Calculations on a surface Zr atom (bonded to 6 O, and to S of the adsorbate; 1.3 Å below the adsorbate-free surface's top heavy atom) beside reacted MeSH (split into CH3S (on Zr) and H (on O)) on pristine (1̄11) facet of m-ZrO₂ (coverage 0.75 × 10¹⁴ cm⁻²) with r2SCAN ΔSCF on r2SCAN+rVV10 geometries (remark: its lab check passed, but had no case like this; other products may be lower; less sure for a transition metal in a compound) yield a Zr 3d5/2 CLS relative to the substrate component of -0.19 eV, an initial-state contribution to the Zr 3d5/2 core-level shift relative to the substrate peak of -0.12 eV and a Zr 3d5/2 XPS shift due to final-state effects, measured from the substrate's own peak of -0.07 eV.